First-principles data

Formula; Theory; Ag-N bond length (central atom to ligand) [angstrom]; Central Ag atomic charge from intrinsic atomic orbitals [e]; Bader charge of the central Ag atom [e]; r(M···M) between the two central atoms [angstrom]
gaseous [Ag(NMe2)]2; PBE0-D3(BJ); 2.247; 0.54; 0.46; 2.700